With rSCAN, we obtain for cubic LuZrRu2 (Fm-3m, No. 225) (remark: doubtful: it includes the strain energy of another functional's geometry) an E_mix (ref. LuRu and ZrRu, both Pm-3m) of -40.09 meV atom⁻¹.